{"compound": "Si at the Σ3 (111)[11̄0] symmetric tilt grain boundary of bcc Mo", "system": "1 solute atom per 0.69 nm²", "method": "RPBE", "remark": "the same calculation in r2SCAN missed its lab check", "ΔE_seg for the most stable segregation site, bulk Mo substitutional reference (negative = attractive) [eV]": -0.86}